First-principles data

## ordered Cd0.8Hg0.2Te0.4Se0.6 (Cm, No. 8)
PET-OMat-S+D3(BJ) (machine-learned potential) results
cell volume per atom: 31.1 A^3/atom

## GeSi2 (P3m1), neutral Si vacancy (site 5 of 8), 48-atom cell, Ge-rich
PET-MAD-S 1.6 (machine-learned potential) results
defect formation enthalpy ΔHf: 3.59 eV

## Al3NPAs(11-20) (P3m1, No. 156), 3.7 Å thick film
PET-OMat-S (machine-learned potential) results
surface formation energy: 0.25 J/m^2

## Ti6BGa2 (P-62m, No. 189)
GGA-PBE results
E_f: -0.44 eV/atom

## PbZnS2 (P6_3mc, No. 186)
PBEsol0 results
calculated widest DOS gap near the Fermi level EF: 2.075 eV
calculated E_LUMO − E_HOMO: 2.075 eV

## SnBiSbTe4 (R3m, No. 160)
rev-vdW-DF2 results
calculated energy gap: 0.23 eV

## zinc telluride (F-43m, No. 216)
RPBE results
electron band mass: 0.08 m₀
lab value: electron mass = 0.12 m_e (average weighted mass)

## HfZrO4 (I41/a), (110) surface, 3.6 Å film
GGA-PBEsol results
electron affinity χ: 2.49 eV

## distrontium copper trioxide(010) (Immm, No. 71), 4.0 Å thick film
GGA-PBE results
work function: 3.48 eV

## IrAl3 (C2/m)
DFT-LDA results
density of states N(E) averaged over approximately EF ± 0.2 eV: 0.304 states/eV per atom
average vF: 6.007 10⁵ m/s

## Ca2WMoO8 (C2), Y substituting for Ca (site 1 of 2), 1 in 4
GGA-PBE results
substitutional energy: -0.11 eV

## AgCoNiAl3(11-20) (P3m1, No. 156), 4.2 Å thick film
GGA-PBE results
density of states N(E) averaged over approximately EF ± 0.2 eV: 0.825 states/eV per atom